[r2SCAN] triclinic Hf7 Ir1 O56 P16 (P1): volume = 14.2 Å³/atom
[r2SCAN+U] triclinic Ca8 Mo15 O32 Se1 (P1): bulk modulus = 103 GPa
[r2SCAN+rVV10] trigonal Br3 La4 Se2 (P-3m1): volume = 30.3 Å³/atom
[r2SCAN] tetragonal B1 Ta2 (I4/m), (001) facet: surface energy = 3.07 J/m2